Relaxed structures from a DFT study of O on Si's site at the extrinsic stacking fault on (111) in Si (Fd-3m)

They can include metastable forms, forms that only their symmetry keeps from distorting, and reference structures, such as a clean host or a free molecule. Many lattices were held, and may come from another functional. Learned potentials proposed many of the starting structures, and made any amorphous part.

A periodic cell with the fault and a point defect at one site (1 O and 239 Si atoms), relaxed in r2SCAN:
240
Lattice="11.54 -6.6626 0 0 13.3252 0 0 0 31.4439" pbc="T T T"
Si 9.58 3.313 0.027
Si 1.954 9.979 0.027
O 11.523 5.806 0.596
Si 11.536 6.364 2.189
Si 9.633 -3.38 2.302
Si 7.681 -0.053 2.334
Si 3.819 -0.025 2.318
Si 1.905 3.282 2.302
Si 5.766 3.296 2.336
Si -0.001 6.638 2.336
Si 3.856 6.61 2.334
Si 7.718 6.638 2.318
Si 5.771 9.958 2.336
Si 9.577 3.261 2.374
Si 1.96 9.925 2.374
Si -0.001 2.036 2.934
Si 9.623 -1.16 3.103
Si 5.748 -1.145 3.105
Si 3.832 2.192 3.108
Si 7.665 2.153 3.141
Si 1.916 5.502 3.103
Si 5.789 5.518 3.105
Si 9.589 5.478 3.147
Si -0.001 8.85 3.132
Si 3.873 8.816 3.141
Si 7.706 8.855 3.108
Si 1.946 12.142 3.144
Si 0 2.117 5.349
Si 9.619 -1.154 5.458
Si 5.76 -1.144 5.465
Si 3.842 2.188 5.464
Si 7.684 2.172 5.489
Si 1.92 5.508 5.458
Si 5.78 5.519 5.465
Si 9.615 5.509 5.493
Si 0 8.846 5.484
Si 3.855 8.835 5.489
Si 7.698 8.851 5.464
Si 1.924 12.172 5.491
Si 7.691 -2.253 6.247
Si 1.917 1.074 6.24
Si 0 4.354 6.19
Si 3.849 4.41 6.247
Si 9.623 7.736 6.24
Si 5.757 1.072 6.264
Si 9.617 1.065 6.259
Si 7.69 4.397 6.265
Si 1.922 7.727 6.258
Si 5.783 7.735 6.264
Si 0 11.065 6.271
Si 3.849 11.06 6.264
Si 7.693 -2.249 8.605
Si 1.919 1.083 8.601
Si 5.765 1.079 8.618
Si 9.618 1.075 8.613
Si 0.001 4.387 8.566
Si 3.848 4.414 8.605
Si 7.693 4.409 8.618
Si 1.923 7.738 8.613
Si 5.777 7.742 8.618
Si 9.623 7.746 8.601
Si 0.001 11.074 8.623
Si 3.848 11.071 8.618
Si 9.618 -3.36 9.387
Si 3.84 -0.029 9.396
Si 7.692 -0.029 9.398
Si 1.923 3.302 9.387
Si 5.767 3.303 9.4
Si 9.617 3.298 9.4
Si 0.001 6.613 9.376
Si 3.85 6.633 9.397
Si 7.702 6.634 9.396
Si 1.924 9.961 9.4
Si 5.774 9.965 9.4
Si 0.001 13.299 9.397
Si 9.619 -3.349 11.745
Si 1.924 3.314 11.745
Si 0.001 6.633 11.738
Si 3.844 -0.018 11.751
Si 7.694 -0.019 11.752
Si 5.769 3.313 11.754
Si 9.618 3.31 11.754
Si 3.849 6.643 11.752
Si 7.699 6.644 11.751
Si 1.924 9.973 11.754
Si 5.773 9.976 11.754
Si 0.001 13.308 11.752
Si 5.77 -1.126 12.541
Si 9.618 -1.129 12.54
Si 0.002 2.206 12.54
Si 3.845 2.204 12.541
Si 7.694 2.203 12.542
Si 1.925 5.534 12.54
Si 5.773 5.536 12.541
Si 9.62 5.534 12.542
Si 0.001 8.858 12.535
Si 3.849 8.866 12.542
Si 7.698 8.867 12.541
Si 1.923 12.196 12.542
Si 7.697 -4.444 14.918
Si 5.772 -1.113 14.917
Si 9.619 -1.114 14.916
Si 0.002 2.218 14.916
Si 3.847 2.218 14.918
Si 7.695 2.218 14.917
Si 1.925 5.549 14.916
Si 5.772 5.549 14.917
Si 9.619 5.548 14.918
Si 0.002 8.878 14.912
Si 3.849 8.88 14.917
Si 1.925 12.211 14.918
Si 5.772 -3.333 15.706
Si 9.62 -3.332 15.708
Si 0.002 -0.002 15.706
Si 3.848 -0.002 15.706
Si 7.696 -0.001 15.706
Si 1.924 3.33 15.708
Si 5.772 3.329 15.706
Si 9.619 3.328 15.705
Si 0.002 6.661 15.707
Si 3.848 6.661 15.706
Si 7.695 6.661 15.706
Si 1.924 9.991 15.705
Si 5.77 -3.321 18.06
Si 9.621 -3.318 18.062
Si 0.002 0.011 18.059
Si 3.848 0.01 18.06
Si 7.696 0.013 18.06
Si 1.923 3.345 18.062
Si 5.773 3.342 18.06
Si 9.62 3.342 18.059
Si 0.002 6.677 18.06
Si 3.848 6.675 18.06
Si 7.696 6.673 18.059
Si 1.924 10.004 18.059
Si 9.619 -5.539 18.848
Si 7.693 -2.207 18.845
Si 1.924 1.123 18.848
Si 5.77 1.122 18.85
Si 3.85 4.456 18.845
Si 5.773 7.785 18.85
Si 0.002 11.116 18.849
Si 3.846 -2.209 18.85
Si 9.619 1.124 18.852
Si 0.002 4.461 18.855
Si 7.697 4.454 18.85
Si 1.925 7.787 18.852
Si 9.619 -5.524 21.223
Si 3.843 -2.195 21.228
Si 7.691 -2.191 21.218
Si 1.923 1.138 21.223
Si 5.767 1.136 21.226
Si 9.618 1.141 21.229
Si 0.001 4.483 21.233
Si 3.852 4.472 21.218
Si 7.699 4.467 21.228
Si 1.925 7.804 21.229
Si 5.775 7.798 21.226
Si 0.001 11.129 21.225
Si 5.77 -3.303 22.01
Si 9.615 -3.297 22.001
Si 0.001 0.026 22.012
Si 3.842 0.027 22.019
Si 7.693 0.03 22.013
Si 1.928 3.365 22.001
Si 5.773 3.36 22.01
Si 9.621 3.36 22.026
Si 0.001 6.708 22.037
Si 3.85 6.692 22.013
Si 7.7 6.689 22.019
Si 1.921 10.023 22.026
Si 9.613 -3.282 24.35
Si 1.928 3.381 24.35
Si 5.769 -3.292 24.365
Si 0 0.037 24.366
Si 3.836 0.036 24.376
Si 7.69 0.042 24.367
Si 5.771 3.37 24.365
Si 9.62 3.373 24.386
Si 0 6.735 24.403
Si 3.85 6.704 24.367
Si 7.703 6.698 24.376
Si 1.92 10.036 24.386
Si 7.697 -4.399 25.143
Si 5.766 -1.071 25.15
Si 9.616 -1.063 25.149
Si 0 2.272 25.109
Si 3.843 2.264 25.143
Si 1.924 5.599 25.149
Si 5.774 5.592 25.15
Si 1.912 -1.072 25.178
Si 7.691 2.261 25.158
Si 9.628 5.59 25.177
Si 3.849 8.923 25.158
Si 0 8.962 25.229
Si -0.001 2.285 27.446
Si 7.694 -4.382 27.497
Si 1.906 -1.057 27.542
Si 5.758 -1.065 27.504
Si 9.619 -1.053 27.501
Si 3.844 2.28 27.497
Si 7.687 2.265 27.516
Si 1.92 5.611 27.501
Si 5.779 5.597 27.504
Si 9.631 5.606 27.541
Si 3.852 8.928 27.515
Si 11.539 2.351 27.62
Si 9.635 -5.483 28.261
Si 3.838 -2.178 28.299
Si 7.691 -2.166 28.281
Si 1.904 1.18 28.262
Si 5.752 1.154 28.293
Si 9.616 1.165 28.302
Si 0 4.491 28.275
Si 3.847 4.497 28.281
Si 7.7 4.485 28.299
Si 1.923 7.829 28.302
Si 5.786 7.816 28.292
Si 11.538 4.597 28.508
Si 9.83 -5.459 30.582
Si 7.683 -2.197 30.629
Si 5.68 1.132 30.645
Si 9.587 1.12 30.65
Si 1.704 1.202 30.583
Si 0 4.51 30.631
Si 3.854 4.467 30.63
Si 1.952 7.787 30.65
Si 5.856 7.794 30.645
Si 3.831 -2.19 30.653
Si 7.705 4.472 30.653
Si 11.536 4.506 30.964
Si 5.771 -3.31 31.426
Si 9.631 -3.285 31.399
Si 3.673 0.043 31.406
Si 7.637 0.013 31.427
Si 1.907 3.375 31.399
Si 5.765 3.354 31.426
Si -0.001 6.704 31.428
Si 3.899 6.679 31.427
Si 7.863 6.705 31.407

A periodic cell with the fault and a point defect at one site (1 O and 239 Si atoms), relaxed in r2SCAN:
240
Lattice="11.54 -6.6626 0 0 13.3252 0 0 0 31.4439" pbc="T T T"
Si 9.622 -3.325 0.041
Si 7.69 6.656 0.042
Si 11.285 -6.515 2.131
Si 5.742 -3.314 2.343
Si 3.787 0.011 2.312
Si 7.648 0.047 2.337
Si 11.503 0.023 2.339
Si 1.873 3.313 2.321
Si 5.731 3.352 2.339
Si 9.607 3.385 2.32
Si 3.784 6.678 2.337
Si 1.884 10.039 2.312
Si 9.566 -3.256 2.382
Si 7.603 6.67 2.383
Si 1.752 -1.012 2.948
Si 7.657 -4.42 3.14
Si 11.469 -4.403 3.124
Si 5.72 -1.086 3.11
Si 9.564 -1.047 3.145
Si 3.808 2.228 3.109
Si 7.673 2.269 3.106
Si 11.514 2.251 3.109
Si 1.872 5.547 3.106
Si 5.689 5.567 3.146
Si 9.548 5.596 3.124
Si 3.802 8.916 3.11
Si 1.835 -1.059 5.361
Si 7.655 -4.419 5.49
Si 11.495 -4.424 5.481
Si 5.731 -1.087 5.463
Si 9.577 -1.075 5.493
Si 3.813 2.235 5.466
Si 11.511 2.244 5.466
Si 7.668 2.251 5.465
Si 1.885 5.56 5.466
Si 5.72 5.57 5.493
Si 9.58 5.583 5.481
Si 3.808 8.907 5.464
Si 3.774 -2.178 6.195
Si 1.883 1.127 6.24
Si 5.742 1.133 6.249
Si 11.507 4.47 6.24
Si 1.89 7.787 6.249
Si 9.578 -5.529 6.273
Si 7.652 -2.196 6.264
Si 11.499 -2.199 6.259
Si 9.587 1.144 6.267
Si 3.803 4.451 6.267
Si 7.655 4.467 6.259
Si 5.729 7.797 6.264
Si 9.588 -5.535 8.625
Si 3.799 -2.193 8.572
Si 7.661 -2.201 8.617
Si 11.51 -2.205 8.616
Si 1.894 1.122 8.602
Si 5.745 1.128 8.607
Si 9.591 1.133 8.62
Si 3.814 4.453 8.62
Si 7.665 4.46 8.616
Si 11.516 4.462 8.602
Si 1.897 7.787 8.607
Si 5.737 7.791 8.618
Si 11.515 -6.648 9.398
Si 5.727 -3.306 9.381
Si 9.587 -3.314 9.403
Si 3.82 0.016 9.388
Si 7.668 0.019 9.401
Si 11.515 0.017 9.4
Si 1.892 3.341 9.399
Si 5.743 3.346 9.4
Si 9.593 3.354 9.398
Si 3.817 6.676 9.401
Si 7.663 6.68 9.403
Si 1.897 10.01 9.388
Si 5.742 -3.315 11.742
Si 3.828 0.009 11.747
Si 1.906 10.005 11.747
Si 11.523 -6.653 11.753
Si 9.596 -3.319 11.756
Si 7.675 0.012 11.755
Si 11.522 0.011 11.755
Si 1.903 3.339 11.754
Si 5.752 3.341 11.755
Si 9.6 3.345 11.754
Si 3.827 6.673 11.755
Si 7.673 6.674 11.756
Si 7.67 -4.428 12.537
Si 11.521 -4.433 12.545
Si 1.908 -1.101 12.542
Si 5.752 -1.099 12.542
Si 9.6 -1.099 12.544
Si 3.829 2.228 12.543
Si 7.678 2.233 12.544
Si 11.525 2.233 12.542
Si 1.906 5.56 12.545
Si 5.752 5.562 12.545
Si 9.6 5.564 12.545
Si 3.828 8.894 12.543
Si 7.684 -4.436 14.914
Si 11.533 -4.438 14.92
Si 1.918 -1.107 14.918
Si 5.763 -1.107 14.919
Si 9.611 -1.106 14.919
Si 3.84 2.223 14.92
Si 7.688 2.225 14.92
Si 11.535 2.226 14.919
Si 1.917 5.555 14.921
Si 5.764 5.556 14.919
Si 9.61 5.557 14.92
Si 3.84 8.887 14.919
Si 11.535 -6.66 15.709
Si 5.765 -3.328 15.709
Si 9.61 -3.329 15.707
Si 3.841 0.001 15.71
Si 7.689 0.003 15.709
Si 11.534 0.003 15.709
Si 1.918 3.333 15.709
Si 5.765 3.334 15.709
Si 9.612 3.335 15.709
Si 3.842 6.665 15.709
Si 7.688 6.667 15.707
Si 1.92 9.997 15.71
Si 5.777 -3.335 18.062
Si 9.62 -3.334 18.061
Si 0.004 -0.002 18.062
Si 3.853 -0.005 18.065
Si 7.7 -0.003 18.062
Si 1.927 3.328 18.062
Si 5.775 3.331 18.063
Si 9.622 3.33 18.062
Si 0.003 6.659 18.063
Si 3.853 6.659 18.063
Si 7.698 6.662 18.061
Si 1.931 9.991 18.065
Si 5.778 1.108 18.847
Si 1.93 7.767 18.847
Si 9.621 -5.554 18.852
Si 3.858 -2.228 18.856
Si 7.7 -2.224 18.855
Si 1.929 1.107 18.851
Si 9.623 1.11 18.853
Si 0.004 4.436 18.853
Si 3.851 4.437 18.854
Si 7.7 4.441 18.853
Si 5.777 7.77 18.855
Si 0.007 11.102 18.85
Si 9.631 -5.56 21.228
Si 3.876 -2.238 21.234
Si 7.712 -2.231 21.232
Si 1.941 1.099 21.226
Si 5.793 1.104 21.22
Si 9.635 1.105 21.23
Si 0.013 4.427 21.23
Si 3.86 4.429 21.231
Si 7.713 4.437 21.23
Si 1.941 7.756 21.221
Si 5.789 7.762 21.233
Si 0.02 11.095 21.225
Si 5.802 -3.35 22.04
Si 9.632 -3.344 22.028
Si 0.016 -0.009 22.013
Si 3.874 -0.01 22.003
Si 7.714 -0.009 22.018
Si 1.937 3.316 22.023
Si 5.791 3.323 22.014
Si 9.637 3.328 22.023
Si 0.017 6.649 22.013
Si 3.865 6.65 22.018
Si 7.712 6.656 22.028
Si 1.946 9.976 22.003
Si 5.821 -3.361 24.406
Si 9.642 -3.35 24.388
Si 0.026 -0.015 24.367
Si 3.888 -0.017 24.351
Si 7.725 -0.012 24.373
Si 1.941 3.307 24.382
Si 5.8 3.319 24.367
Si 9.647 3.328 24.381
Si 0.025 6.643 24.367
Si 3.872 6.641 24.373
Si 7.722 6.65 24.388
Si 1.958 9.966 24.351
Si 1.965 -1.135 25.102
Si 3.878 2.201 25.143
Si 0.033 8.866 25.143
Si 7.75 -4.475 25.228
Si 5.806 -1.129 25.156
Si 9.645 -1.124 25.165
Si 0.016 2.195 25.179
Si 7.724 2.211 25.156
Si 1.947 5.531 25.156
Si 5.796 5.535 25.166
Si 9.647 5.551 25.179
Si 3.88 8.861 25.156
Si 1.978 -1.143 27.437
Si 5.814 -1.136 27.51
Si 9.651 -1.125 27.524
Si 0.025 2.182 27.546
Si 3.898 2.199 27.495
Si 7.735 2.214 27.511
Si 1.95 5.519 27.511
Si 5.799 5.529 27.525
Si 9.662 5.549 27.546
Si 0.044 8.849 27.495
Si 3.89 8.857 27.51
Si 7.789 -4.497 27.619
Si 1.976 1.069 28.231
Si 0.062 11.079 28.231
Si 3.887 -2.244 28.282
Si 7.736 -2.245 28.313
Si 5.817 1.091 28.286
Si 9.657 1.106 28.3
Si 0.026 4.413 28.308
Si 3.87 4.408 28.3
Si 7.731 4.433 28.308
Si 1.963 7.741 28.286
Si 5.812 7.747 28.313
Si 9.73 -5.618 28.513
Si 3.914 -2.26 30.64
Si 1.903 0.791 30.552
Si 5.814 1.112 30.636
Si 1.944 7.735 30.636
Si 0.266 11.282 30.552
Si 7.727 -2.204 30.662
Si 9.699 1.211 30.653
Si 3.8 4.32 30.654
Si 0.009 4.403 30.662
Si 7.731 4.454 30.662
Si 5.772 7.735 30.663
O 0.783 -0.452 30.807
Si 9.713 -5.608 30.973
Si 5.813 -3.356 31.436
Si 3.914 -0.039 31.413
Si 7.755 0.051 31.43
Si 1.84 3.11 31.411
Si 5.792 3.325 31.431
Si 9.766 3.514 31.411
Si 0.017 6.647 31.431
Si 3.833 6.583 31.43
Si 1.991 9.955 31.413
